DFT results

| Compound | Space group | System | Method | Remark | E_f [eV] |
|---|---|---|---|---|---|
| cubic RbCdF3 | Pm-3m | V_Cd^{0} defect, 40-atom supercell, elemental reference states | DFT (LDA) | doubtful: it includes the strain energy of another functional's geometry | 6.97 |